## amorphous In-Ga oxide (In:Ga = 1:2), O atom (bonded to 1 In and 2 Ga; 2.60 Å from the defect) at an O vacancy (charge +2; the missing O was bonded to 3 Ga; nearest metals Ga at 2.0 Å, Ga at 2.1 Å, Ga at 2.2 Å, In at 3.2 Å and Ga at 3.7 Å)
LAK on r2SCAN geometries results
remark: such values missed their lab check; a learned potential made the glass; includes a lasting rearrangement of the glass
quadrupole coupling C_Q of ¹⁷O: 5.16 MHz

## ruthenium on the Ni sublattice at the Σ3 (111)[1-10] symmetric tilt grain boundary in NiAl with the CsCl structure, 1.76 solute atoms/nm²
r2SCAN results
shortest Ru-Al distance: 2.52 Å
shortest Ru-Ni distance: 2.78 Å
Bader charge of the Ru solute: -2.92 e
expansion normal to the boundary, relative to the clean one: 0.02 Å

## β-trisilicon tetranitride in P6_3/m, hexagonal, Hf_Si-Hf_Si, most favourable atomic arrangement for each defect charge
r2SCAN results
remark: not checked against measurements
relaxation volume (charge -1, Fermi level at the valence band top): 25.3 Å³
relaxation volume (charge -1, Fermi level at the conduction band bottom): 22.9 Å³

## N migration toward the interior of ruthenium at its stepped (10-15) surface, 1.0 N/nm², most stable surface site → most stable subsurface site within the top 2.15 Å
RPBE + harmonic transition-state theory on rescaled rev-vdW-DF2 geometries and vibrations results
remark: the same calculation in rev-vdW-DF2 missed its lab check
log10 of the rate constant in s⁻¹ (200 °C): -5.1
log10 of the rate constant in s⁻¹ (300 °C): -2.0
log10 of the rate constant in s⁻¹ (400 °C): 0.3

## A-lanthanum(III) oxide, Cu_La, charge +1, spin 1/2, about C1 symmetry, nucleus: O with 5 La at 2.68 to 2.81 Å and 2 O at 2.92 to 2.98 Å, with the most spin
DD-PBE0 on HSE06 geometries results
remark: a lower, rearranged state exists
isotropic ¹⁷O hyperfine coupling a: -38.6 MHz
axial ¹⁷O hyperfine coupling b (A∥ = a + 2b): -127 MHz
quadrupole coupling eQVzz/h of ¹⁷O: -15.9 MHz
net spin on the atom (in its Voronoi cell): 0.887 electrons

## bare (110)-oriented tantalum surface, Al atom (in C2H5Al; bonded to 2 C, and to 2 Ta of the surface) of reacted AlMe3 (split into C2H5Al (on Ta), H (on Ta) and CH3 (on Ta)), adsorbed at a surface density of 0.81 × 10¹⁴ per cm²
r2SCAN ΔSCF on r2SCAN+rVV10 geometries results
remark: its lab check passed, but had no case like this; its calibration, in a metal, may not carry over; other products may be lower
core-level Al 2p3/2 binding energy (from the Fermi level, calibrated to one measured line): 72.31 eV

## alpha-aluminium oxide, Hf_Al-V_Al, charge +2, spin 2, about C1 symmetry, nucleus: O with 3 Al at 1.88 to 1.97 Å, with the most spin
r2SCAN on HSE06 geometries results
remark: the ground state is unsure; in a test radical the isotropic part was over 25% off the all-electron value
isotropic ¹⁷O hyperfine coupling a: -24.4 MHz
axial ¹⁷O hyperfine coupling b (A∥ = a + 2b): -28.5 MHz

## one F atom replacing one O atom in a-InGaZnO4, O site, d(O–Ga) = 1.89, 1.89 Å and d(O–In) = 2.20 Å in the pristine structure, EF = E_CBM, chemical potentials from ½F2 and ½O2
r2SCAN results
remark: a learned potential made the glass; not checked against measurements; one site in one model; includes a lasting rearrangement of the glass
formation energy (charge +1): -1.29 eV

## amorphous gallium zinc oxide with an atomic Ga:Zn ratio of 1:1, O atom (bonded to 2 Ga and 2 Zn; 3.28 Å from the defect) at an O vacancy holding one H (charge +1; as H on metal; the missing O was bonded to 2 Ga and 1 Zn; nearest metals Ga at 1.8 Å, Ga at 1.9 Å, Zn at 2.6 Å, Zn at 2.9 Å and Ga at 3.3 Å)
r2SCAN results
remark: not checked against measurements; a learned potential made the glass; without the cell's charged background, about 0.2 eV higher per unit of positive charge; with the core hole its sign may differ
initial-state O 1s binding-energy shift (relative to its element's mean in the defect-free film): 0.41 eV
initial-state O 1s binding-energy shift (relative to the same atom without the defect): -0.07 eV

## 4H-carborundum, Ir_C, 4H, C(k) site, q = -1, off-center Ir, no phonon-carrier scattering, n_def = 1×10²⁰ cm⁻³, orientational average
HSE06 (partly with r2SCAN force constants) + T-matrix and Boltzmann transport results
remark: the same calculation in r2SCAN missed its lab check on dopants that give free carriers; the defect's scattering is probably a little low; from a small supercell, whose images affect the defect strongly
lattice thermal conductivity at 200 K: 152 W/(m K)
lattice thermal conductivity at 400 K: 95.4 W/(m K)
lattice thermal conductivity at 600 K: 73.1 W/(m K)

## InAlP2 (P-4m2) with Mg on 3.12% of the Al sites (3.4×10²⁰ cm⁻³), ordered alloy, periodic array of neutral dopants, at the undoped r2SCAN lattice, no spin-orbit coupling
TASK on r2SCAN geometries results
remark: not checked against measurements
number of free holes per dopant: 1

## F-for-NH2 exchanged GaN(10-10) at 6.1 per nm², with one NH2 on each top Ga and one H on each top N before the exchange, 0.99 nm² slab cell
r2SCAN+rVV10 results
mean Bader charge before the modification (surface Ga bonded to 1 F of the added atoms): 1.69 e
mean Bader charge after the modification (surface Ga bonded to 1 F of the added atoms): 1.80 e
mean length of the intact back bonds to N before the modification (surface Ga bonded to 1 F of the added atoms): 1.954 Å
mean length of the intact back bonds to N after the modification (surface Ga bonded to 1 F of the added atoms): 1.938 Å

## a single W adatom on Al(111) under 1.5% of biaxial tension
transition-state theory on RPBE results
remark: not checked against measurements; the prefactor is assumed, and may be tenfold off; only a scale, as the barrier is under 3 kT
rate per path of exchange with a surface atom (250 °C): 1e+12 s⁻¹
rate per path of exchange with a surface atom (400 °C): 2.2e+12 s⁻¹

## bare (111)-oriented palladium surface, I atom (bonded to 3 Pd of the surface; one of 2 alike) of reacted SiH2I2 (split into SiH (on Pd), H (on Pd) and 2 × I (on Pd)), adsorbed at a surface density of 0.95 × 10¹⁴ per cm²
PBEsol ΔSCF on r2SCAN+rVV10 geometries results
remark: its lab check passed, but had no case like this; other products may be lower
core-level I 3d5/2 binding energy (from the Fermi level, calibrated to one measured line): 619.34 eV

## amorphous InGaZnO_x (In/Ga/Zn molar ratio 2/1/3), O atom (bonded to 1 In, 1 Ga and 2 Zn; 2.60 Å from the defect) at interstitial H (charge +1; as a hydroxyl; nearest metals Ga at 2.4 Å, Zn at 2.6 Å, Zn at 2.7 Å, In at 2.7 Å and Ga at 3.0 Å)
r2SCAN results
remark: such values missed their lab check; a learned potential made the glass; the sign means little, as η is near 1
quadrupole coupling C_Q of ¹⁷O: -1.84 MHz
field-gradient asymmetry η: 0.97

## dinickel silicide in Pnma, orthorhombic, Mn_Ni, most favorable crystallographically distinct site
RPBE on r2SCAN geometries results
remark: not checked against measurements
solution energy (against bulk Mn and bulk Ni): 0.58 eV

## Mo(110) with no preadsorbed species, band of the symmetric C-H stretch of CH3 bonded to Al (one mode per cell) at the reacting site after the step AlHMe2 → AlMe2* + H*, 1.1 nm² per periodic cell
PBEsol results
remark: such values missed their lab check in r2SCAN+rVV10; the product may have lower forms
harmonic wavenumber: 2943 cm-1

## zinc-blende GaAs in F-43m, Pt on Ga's site, charge -2, spin 1/2, about Cs symmetry, nucleus: Pt with 4 As at 2.41 to 2.42 Å, part of the defect and with the most spin
DD-PBE0 on HSE06 geometries results
net spin on the atom (in its Voronoi cell): 0.376 electrons

## AlCl3 adsorbed on Al-terminated θ-CuAl2(001) precovered with 2.2 hfac per nm², 1.83 nm² cell, hfac: hexafluoroacetylacetonate
optB88-vdW//rev-vdW-DF2 results
remark: the same calculation in rev-vdW-DF2 missed its lab check on clean surfaces; the layer rearranges into a lower form than its reference; the search may have missed a lower arrangement of the layer; the clean surface's cell may differ in width
change in adsorption energy from the clean surface (positive if weaker): 0.54 eV

## amorphous indium gallium oxide with an atomic In:Ga ratio of 1:5, O atom (bonded to 3 Ga; 2.07 Å from the defect) at an O vacancy with two H 3.9 and 4.1 Å away (charge 0; as two H on metals; the missing O was bonded to 3 Ga; the metals nearest to the vacant site are Ga at 2.1 Å, Ga at 2.1 Å, Ga at 2.8 Å, Ga at 2.9 Å and Ga at 2.9 Å)
r2SCAN results
remark: not checked against measurements; a learned potential made the glass; includes a lasting rearrangement of the glass; with the core hole its sign may differ
initial-state O 1s binding-energy shift (relative to its element's mean in the defect-free film): 0.87 eV
initial-state O 1s binding-energy shift (relative to the same atom without the defect): 0.51 eV

## a-SiO2 (4.1 OH/nm²), band of the symmetric C-H stretch of CH3 bonded to C (mixed with the antisymmetric C-H stretch of CH2 bonded to C and N; one mode per cell) at the reacting site after the step (O)2Hf(NEtMe)2* + H2O → (O)2Hf(NEtMe)(OH)* + HNEtMe (earlier: Hf(NEtMe)4 binds at O-H and loses NEtMe as HNEtMe, then the grafted group loses NEtMe as HNEtMe to another O-H), 1.5 nm² per periodic cell
PBEsol results
remark: one small patch, and a learned potential made the glass; the product may have lower forms
mean length of the stretching bonds: 1.103 Å

## 3C-gallium(III) phosphide, V_Ga-H_i, charge -1, spin 1/2, about Cs symmetry, nucleus: Ga with 4 P at 2.35 to 2.38 Å, 2.35 Å from the atom with the most spin
HSE06 results
remark: the isotropic part lacks core polarization
isotropic ⁶⁹Ga hyperfine coupling a: -54.0 MHz
axial ⁶⁹Ga hyperfine coupling b (A∥ = a + 2b): -1.46 MHz

## rhombohedral YOF in R-3m, Br on O's site, in the growth that favours it most, with chemical potentials relative to the elements of -3.09 eV for Br and -6.61 eV for O
r2SCAN with HSE06 band edges results
remark: not converged with the cell's size; not checked against measurements
formation energy with Fermi level at valence band top (charge +1): -1.50 eV
formation energy with Fermi level at valence band top (charge -1): 9.92 eV
formation energy with Fermi level in mid gap: 1.82 eV

## the reaction Rh(C2H4)2(Cp)* → Rh(cyclo[CCHCHCHCH])(C2H4)2* + H* on Rh(211)
harmonic transition-state theory on optB88-vdW//rev-vdW-DF2 results
remark: the same calculation in rev-vdW-DF2 missed its lab check on barriers; an adsorbate's ring lies on the surface, and has nearly left its metal; the barrier may be far too high, as the path may not begin at the reactant's lowest pose; only an estimate, as no saddle converged
log10 of the forward rate constant in s⁻¹ (200 °C): 9.6
log10 of the forward rate constant in s⁻¹ (300 °C): 10.3
log10 of the forward rate constant in s⁻¹ (400 °C): 10.9
log10 of the backward rate constant in s⁻¹ (300 °C, per site at unit coverages): -2.5